Simulation summary

formula, symmetry, system, theory, computed bandgap [eV], experimental value
CuZn2GaTe4, "I-42m, no. 121", -, HSE06, 1.69, -
Lu2PbF2, "R-3m, no. 166", -, HSE06+D3(BJ), 0.00, -
RbBiSe2, R-3m, -, HSE06, 1.70, -
Nb5Co, P4/mmm, -, HSEsol, 0.00, -
CaIrRhO6, "P312, no. 149", -, HSE06, 0.00, -
NbMo2Se2Te4, "P3m1, no. 156", biaxially strained by -1.5% in the (0001) plane, HSE06, 0.00, -
ZrO2 (zirconium(IV) oxide), "P4_2/nmc, no. 137", -, HSE06, 5.71, band gap = 5.8 eV (tetragonal)
Sc2GaAlN4, "P4/mmm, no. 123", 4.5 GPa, BEEF-vdW, 0.30, -